{"formula": "first transition state in the aqueous cleavage of the Sn-O bond of Sn(OH)3-OZn(OH)(H2O)2 (a cluster model of an oxide of In, Ga, Zn or Sn, such as IGZO or ITO) by H3PO4", "case": "3 further explicit waters, etchant at 1 mol/L, a path on which the metal first binds the new group; at this point: Sn-O forms", "xc": "ωB97M-V/SMD//B3LYP-D4", "Wiberg bond index of the Sn–O bond to the leaving group": 0.53, "IAO partial charge of the central Sn [e]": 1.95, "net atomic charge of the leaving O from IAO population analysis [e]": -0.95, "forming-bond Sn–O Wiberg index": 0.07}